First-principles data

A Zn atom (neighbours O at 1.90, 1.91 and 2.00 Å; nearest metal Zn at 3.03 Å; 2.76 Å from the defect) at an O vacancy (charge +2; the missing O was bonded to 3 In and 1 Zn; nearest metals In at 2.3 Å, In at 2.4 Å, In at 2.7 Å, Zn at 2.8 Å and Zn at 3.2 Å) in non-crystalline In-Zn oxide of metal composition In:Zn = 1:5 was studied in LAK on r2SCAN geometries (remark: such values missed their lab check; a learned potential made the glass), where its C_Q(⁶⁷Zn) equals 48.9 MHz and its quadrupolar asymmetry parameter ηQ equals 0.46.
A Zn atom (bonded to 4 O at 1.94 to 2.11 Å) in non-crystalline Ga-Zn oxide of metal composition Ga:Zn = 1:1 (non-defective cell, melt-quench realization 3) was studied in r2SCAN with semicore states (remark: such values missed their lab check; a learned potential made the glass; the sign means little, as η is near 1), where its C_Q(⁶⁷Zn) equals -29.9 MHz.
Within LAK on r2SCAN geometries, a Zn atom (bonded to 5 O; to 6 O without the defect; 3.91 Å from the defect) at an O vacancy (charge +2; the missing O was bonded to 4 In; nearest metals In at 2.0 Å, In at 2.3 Å, In at 2.5 Å, In at 2.6 Å and In at 3.1 Å) in amorphous indium gallium zinc oxide with an atomic ratio of In:Ga:Zn = 4:1:1 (remark: such values missed their lab check; a learned potential made the glass; includes a lasting rearrangement of the glass) is found to have a C_Q(⁶⁷Zn) of 9.4 MHz.
A Zn atom (bonded to 4 O at 1.96 to 2.08 Å) (the higher in coupling of 2 such) in amorphous In-Zn oxide (In:Zn = 1:3) (defect-free, quenched sample 5) was studied in r2SCAN with semicore states (remark: such values missed their lab check; a learned potential made the glass), where its C_Q(⁶⁷Zn) equals 21.4 MHz.